Calculated properties

## LuGaO$_3$ (P6$_3$cm, hexagonal)
HSE06 results
static ε$_r$: 12.0

## TbCrO$_4$ (I4$_1$/amd, tetragonal)
r²SCAN+U, with HSE06's ε∞ results
static ε$_r$: 12.9